Fe2Ni (Cmcm), (001)-oriented surface, 3.4 Å thin film
functional: PET-OMat-S (machine-learned potential)
γ_surf: 2.31 J/m^2

NbPt2 (Immm)
functional: OFR2
remark: doubtful: it includes the strain energy of another functional's geometry
enthalpy of formation: -0.74 eV/atom

RhPO5 (C2/c), neutral oxygen monovacancy (site 2 of 3), periodic cell with 28 atoms
functional: DFT (r2SCAN)
net magnetic moment of the simulation cell (spin only): 0.021 μB
max. atomic spin moment m_s: 0.462 μB

HfPtPd2 (I4/mmm), (100) surface, 9.9 Å film
functional: hybrid DFT (HSE06)
DOS within ~0.2 eV of E_F: 0.248 states/eV per atom

Hf2Fe2Zn (P4/mbm), neutral Hf vacancy, 30-atom cell, from the pure elements
functional: DFT (r2SCAN)
formation enthalpy: 1.69 eV

Hf2Ti2SnS10, nanosheet
functional: DFT-PBEsol
VBM depth below vacuum: 6.21 eV

TaMoS3Se (P3m1), bismuth at the selenium position (next to 3 Ta), 1 in every 6 substituted
functional: HSE06+D3(BJ)
remark: doubtful: it includes the strain energy of another functional's geometry
ΔE_sub: 1.72 eV

IrRh3 (Pm-3m), (111) surface, 8.8 Å film
functional: HSE12s
remark: doubtful: it includes the strain energy of another functional's geometry
γ_surf: 2.41 J/m^2